Computed values

Crystal	Space group	System	Theory	Remark	Result	experiment
Co2Pt4AuPd	P4mm	-	PBEsol	-	volume 14.2 Å³ per atom	-
Sc4GaC2Pb	P-6m2	-	r²SCAN	-	elastic constant C33 203.5 GPa; elastic constant C44 54.67 GPa; Poisson's ratio (Hill average) 0.215; longitudinal speed of sound in a polycrystal 5.763 km/s; transverse speed of sound in a polycrystal 3.473 km/s; elastic Debye temperature 436.4 K	-
InAl₃N₃Sb	#156	-	HSE06	doubtful: it includes the strain energy of another functional's geometry	energy of formation -0.99 eV per atom	-
Rh₄Ni₃	#8	-	SevenNet-0 (machine-learned potential)	-	volume 13.0 Å³ per atom	-
InGaPAs	#25	+0.8% isotropic strain within the (001) plane	M08-SO	-	calculated smallest direct gap 2.648 eV	-
ZrHfCu	#129	-	r²SCAN	-	calculated band gap 0.00 eV	-
Cu₃AsTe₄	#31	+0.75% isotropic strain within the (001) plane	HSE06	-	calculated band gap 0.00 eV	-
GeSn₃S₇Te	#156	constrained to the HfSn₃S₇Te lattice	SOGGA	-	density of states within about 0.4 eV of the Fermi level 0.177 states/eV per atom	-
chalcopyrite ZnSiP2	I-42d	+1.6% biaxial strain in the (001) plane, other dimensions held	HSE06	-	calculated band gap 1.97 eV	unstrained ZnSiP2 (chalcopyrite, I-42d): band gap 2.07 eV (pseudodirect)
Fe₂Ga₂Se₅	#164	-	r2SCAN+rVV10	not the ground state	density 5.431 g/cm³; mean distance to the nearest neighbour 2.446 Å; lattice constant a 3.795 Å; lattice constant c 15.84 Å; mean distance from the Se site to its first shell of neighbours 2.537 Å	-
FePbTeO6	P-31c	-	PBEsol	-	volume 13.3 Å³ per atom	-
Sc₂Te₃	#70	-	r²SCAN	-	calculated band gap 0.36 eV	-
SrTiN₂O₈	#15	-3.6% isotropic strain within the (100) plane	CAM-B3LYP	-	calculated smallest direct gap 7.050 eV	-
Zr₃PbC	#63	-	r²SCAN	-	lattice constant a 3.455 Å; lattice constant b 12.32 Å; lattice constant c 9.184 Å; density 8.372 g/cm³; mean distance to the nearest neighbour 2.462 Å; shortest distance from C to its first shell of neighbours 2.298 Å	-
Hf₂Nb₃AlN₆	#38	-	r²SCAN	-	density of states within about 0.4 eV of the Fermi level 0.301 states/eV per atom	-
UOS	#129	-	PBEsol+SOC	-	net moment 0.50 μB per atom	-
SrCu2GeS4	P3221	+1.5% uniaxial strain along [11-20]	HSE06	-	lattice constant a 6.170 Å; lattice constant c 15.24 Å; density 4.083 g/cm³; mean distance to the nearest neighbour 2.355 Å; shortest distance from Sr to its first shell of neighbours 3.114 Å; longest distance from Sr to its first shell of neighbours 3.920 Å	unstrained SrCu2GeS4 (trigonal): density 4.12 g/cm³ (from lattice parameters, X-ray)
Ge4SSe2Te	P4/mmm	-	PET-MAD-S 1.6 (machine-learned potential)	-	volume 23.0 Å³ per atom	-
B2 HfRu	#221	-1.5% strain applied along the [111] axis	PBEsol	-	lowest optical phonon at the zone centre (negative if imaginary) 170.5 cm⁻¹	-
ZrAuAl	#74	-	LDA	doubtful: the average over energy may be far from the value at the Fermi level itself, and can even change the other way	density of states within about 0.2 eV of the Fermi level 1.145 states/eV per atom	-
TaNb₂TiCo₈	#156	-	PBEsol	without LO-TO splitting	top optical phonon 372 cm⁻¹	-
Nb₂CoIrNi₈	#115	-	optPBE-vdW	-	net moment 0.24 μB per atom	-
Co₂Sn₃Pb	#42	-	r²SCAN	-	density 10.10 g/cm³; mean distance to the nearest neighbour 2.723 Å; lattice constant a 5.491 Å; lattice constant b 9.083 Å; lattice constant c 8.983 Å; mean distance from the Co site to its 10 nearest neighbours 2.747 Å	-
NbNi2	P63/mmc	-	SevenNet-l3i5 (machine-learned potential)	-	volume 13.0 Å³ per atom	-